First-principles data

Calculations on solid Ru(C9H15N2Si)2(cod) (C9H15N2Si has SMILES Cc1cc[n-]c(=N[Si](C)(C)C)c1) (C2/c molecular crystal with 4 formula units in the primitive unit cell) with rev-vdW-DF2 yield a mean Ru–N bond distance of 2.118 Å, a mean Ru–C bond distance of 2.169 Å, a closest intermolecular C···H contact of 2.57 Å, a shortest intermolecular d(H···H) of 2.21 Å and a shortest intermolecular d(C···C) of 3.40 Å.